Computed values

Formula	Space group	Case	Theory	Remark	Result
monoclinic HfO₂	P2₁/c, #14	W dopant on a Hf site, charge-state-specific ground-state geometry	DD-r2SCAN	the supercell may bias an open shell's anisotropy; not checked against measurements	lowest principal elastic dipole moment at charge +1 and EF = Ev (positive sign: defect expands the lattice) -10.5 eV; intermediate principal value of the elastic dipole tensor (positive = expansive) for charge state +1, Fermi level at the VBM -5.1 eV; largest elastic dipole eigenvalue at charge +1, Fermi energy at the valence-band maximum (positive if the lattice expands) -3.8 eV
a-In–Ga–Zn–O with cation ratio In:Ga:Zn = 2:2:1	-	Ga atom (bonded to 4 O; 3.79 Å from the defect) at interstitial H (charge +1; as a hydroxyl; nearest metals Ga at 2.4 Å, Ga at 2.4 Å, In at 2.9 Å, In at 3.1 Å and Ga at 3.1 Å)	r²SCAN	such values missed their lab check; a learned potential made the glass	C_Q(⁷¹Ga) 11.8 MHz; electric field gradient asymmetry parameter 0.81
fluorine incorporated in place of oxygen in an amorphous oxide of In, Ga and Zn in the atomic ratio 2:1:3	-	O site originally coordinated by two Zn at 1.88 and 1.92 Å and one In at 2.04 Å	r²SCAN	a learned potential made the glass; not checked against measurements; one site in one model; in a larger cell the conduction band may take its electrons	charge-state transition level (−/+) under the CBM -0.88 eV
reaction HCl* → Cl* + H* on Si-terminated C54-TiSi2(111) precovered with 8.8 Si per nm²	-	in-plane cell area 1.36 nm²	r2SCAN+rVV10//rev-vdW-DF2	not checked against measurements	surface reaction energy ΔE, each adsorbate in its own cell -1.14 eV